Calculated properties

compound & symmetry & theory & remark & result \\
\hline
SnC2N2Te2 & P-1 & MGGAC & - & hole mass (harmonic mean over directions) 0.565 m_e \\
Zn₂Si₂PSb₃ & C2, no. 5 & PBEsol & without LO-TO splitting & highest zone-center phonon frequency 428 cm-1 \\